Computed values

FeHg2SeTe2 (C2/m, #12) by PBEsol (remark: doubtful: the average over energy may be far from the value at the Fermi level itself, and can even change the other way) → density of electronic states g(E) within roughly 0.4 eV on either side of the Fermi level 0.753 states/eV per atom
intermetallic FeRhPd2 (P4/mmm, #123), 120° spiral magnetic order by LDA → density of electronic states g(E) within roughly 0.4 eV on either side of the Fermi level 1.154 states/eV per atom, max. atomic spin moment ms 3.099 μB